DFT results

According to PBEsol on rescaled r²SCAN geometries, Br migration by the interstitial mechanism in IrSi (Pnma) (at rest Br takes a site of Si and pushes that atom out) (remark: not checked against measurements; the lowest interstitial has a host atom off its site, which may take a high barrier to reach; the small cell strains the interstitial, raising its energy; the small cell strains the saddle, raising its energy) has an activation energy for migration in the (001) plane neglecting zero-point energy of 1.69 eV and an energy barrier to diffusion parallel to the (001) plane with zero-point vibrational energy from r2SCAN of 1.69 eV.
According to RPBE on rescaled r²SCAN geometries, O$_\text{i}$ diffusion in hexagonal molybdenum phosphide (P-6m2, hexagonal) (remark: not checked against measurements) has an activation energy for migration in the (001) plane neglecting zero-point energy of 2.12 eV and an energy barrier to diffusion parallel to the (001) plane with zero-point vibrational energy from r2SCAN of 2.10 eV.
At the PBEsol on rescaled r²SCAN geometries level, N$_\text{i}$ diffusion in hexagonal AlTi$_2$C (P6$_3$/mmc, hexagonal) (remark: not checked against measurements; reaching this path from the most stable site may cost more) shows an activation energy for migration in the (001) plane neglecting zero-point energy of 1.28 eV and an energy barrier to diffusion parallel to the (001) plane with zero-point vibrational energy from r2SCAN of 1.26 eV.